Calculated properties

formula, symmetry, system, functional, remark, result
PtCoSi, F-43m, on the lattice of PtPdSi, PBEsol+SOC, -, density of states within about 0.2 eV of the Fermi level 0.702 states/eV per atom; largest spin moment on one atom 0.001 μB
L21 SnRu₂Zr, -, -, PBEsol+DMFT, -, calculated band gap 0.00 eV
tetragonal IrHf₂, I4/mcm, -, vdW-DF3-opt1, -, density of states within about 0.2 eV of the Fermi level 0.918 states/eV per atom
InGa2Al3P6, P3m1, -, PBEsol, -, elastic constant C13 41.40 GPa; elastic constant C33 171.7 GPa; elastic constant C44 34.85 GPa; Poisson's ratio (Hill average) 0.275; Vickers hardness (empirical estimate) 6.546 GPa; longitudinal speed of sound in a polycrystal 6.397 km/s
orthorhombic GaAgTi, Amm2, -, PBEsol, -, bulk modulus 128 GPa
HgZn7S8, P3m1, -, HSE06, -, calculated band gap 2.05 eV
monoclinic Zn₂Cd₂STe₂Se, Pm, -, PET-MAD-S 1.6 (machine-learned potential), -, volume 27.7 Å³ per atom
orthorhombic AlCuAu₄, Cmmm, -, PBEsol, -, phonon-limited resistivity at 300 K 8.1 μΩ cm
rhombohedral Hg₅S₃SeTe, R3m, -, PET-OMat-S (machine-learned potential), without LO-TO splitting, highest zone-center phonon 253 cm⁻¹
tetragonal CdCaF₄, P4/mmm, -, AM05, -, energy of mixing from CaF2 and CdF2 in the Fm-3m structure -5.236 meV/atom
monoclinic MgH₄O₂Cl₂, C2/m, -, LDA, -, mean electronic relative permittivity 2.621; long-wavelength refractive index (mean over directions) 1.619
trigonal RhCdTlF₆, P312, -, HSE06, -, calculated band gap 4.12 eV